Simulation summary

non-crystalline SiO2 carrying 4.1 Si-CH3 terminations per nm² of surface, P atom (in a molecule with no bond to the surface; bonded to 3 O and C) of intact adsorbed BuPO3H2, at a coverage of 0.69/nm²
functional: r2SCAN+rVV10
remark: one small patch, and a learned potential made the glass
length of the shortest phosphorus–oxygen bond: 1.47 angstrom
maximum P–O bond length: 1.60 angstrom
bond distance R(P–C): 1.79 angstrom
height along the surface normal, measured from the adsorbate-free slab's topmost heavy atom: -0.6 angstrom